First-principles data

Q: What does LAK on r2SCAN+rVV10 geometries give for O-doped 2H-WSe₂ (P63/mmc) with 1% of Se sites substituted (3.2×10²⁰ cm⁻³) (bulk layered crystal, periodic array of neutral dopants, at the undoped r2SCAN+rVV10 lattice, no spin-orbit coupling) (remark: not checked against measurements)?
A: The energy of the conduction-band valley on the K→H line at 0.25 of its length relative to the CB minimum, undoped host is 0.261 eV, the shift on doping of the conduction valley located 0.25 of the way from K to H relative to the conduction band minimum is -0.022 eV, the energy of the K valence-band valley below the valence-band maximum in the undoped host is 0.222 eV and the change on doping in the depth of the valence valley at K below the valence band edge is 0.032 eV.